According to PET-OMat-S+D3(BJ) (machine-learned potential), the monoclinic hafnium oxide (001) surface in P2_1/c, No. 14 (slab thickness = 10.5 Å) (remark: doubtful: the cells may differ in a second way, such as a distortion that only some of them made, so their differences needn't come from the stated change) has a γ_surf of 1.8 J/m².

At the MACE-MPA-0 (machine-learned potential) level, orthorhombic Hg2K in Imma, No. 74 shows an enthalpy of formation of -0.3 eV per atom. In the lab, it shows a formation enthalpy of -20 kcal/mol (298 K).

At the PBEsol level, a neutral S vacancy (V_S) in rhombohedral calcium sulfide in R-3m, No. 166 (+1.2% biaxial (111) strain, 32-atom supercell, Ca-rich conditions) (remark: doubtful: it includes the strain energy of another functional's geometry) shows an E_f of 0.5 eV.

At the PBE+D3(BJ) level, a sheet of B4N3P in R-3m (2 layers) shows an energy of cleavage of 0.3 J/m².

According to PBEsol, the delafossite copper indium oxide (10-10) surface (slab thickness = 3.8 Å) has an average nearest-neighbor distance of 1.896 Å, a distance between the top and bottom atomic planes of the slab of 3.592 Å and a closest atom–atom distance of 1.792 Å.

At the PBE level, the rhombohedral NiTiSi4 (11-20) surface in R-3m, No. 166 (slab thickness = 3.6 Å) (remark: doubtful: it includes the strain energy of another functional's geometry) shows a γ_surf of 1.4 J/m².

According to PBE, monoclinic Al2GaInO6 in Cm, No. 8 has an enthalpy of formation of -2.3 eV per atom.

At the PBEsol level, tetragonal Ba4F4I3Cl in I4mm, No. 107 shows a highest zone-center phonon frequency of the computed cell of 287.4 cm-1 and a mixing enthalpy with respect to P4/nmm BaFI and P4/nmm BaFCl of 17.81 meV atom⁻¹.

At the PBE level, cubic InAg2La in Fm-3m, No. 225 shows a theoretical E_gap of 0.0 eV.

At the r2SCAN level, a Si substitutional on Ge (Si_Ge) (site 1 of 3) in triclinic PtPdGe in P1, No. 1 (site fraction 1/9) shows a density of electronic states g(E) within roughly 0.4 eV on either side of the Fermi level of 0.213 states/eV per atom.

According to MACE-MPA-0 (machine-learned potential), the orthorhombic TaTiGe2Si2 (110) surface in F222, No. 22 (slab thickness = 4.2 Å) has a γ_surf of 1.2 J/m².

At the MACE-MPA-0 (machine-learned potential) level, a Sb substitutional on Pb (Sb_Pb) in hexagonal Pb2PtLi6 in P-62m, No. 189 (site fraction 1/6) shows a substitutional energy of -0.8 eV.